Y3Cu2(110) (space group Cmmm, No. 65), 12.7 Å film
functional: DFT (PBEsol)
density of states within about 0.2 eV of the Fermi level: 1.091 states/eV per atom

Ba3SrAu4 (space group Im-3m)
functional: OFR2
density of states within about 0.4 eV of the Fermi level: 0.747 states/eV per atom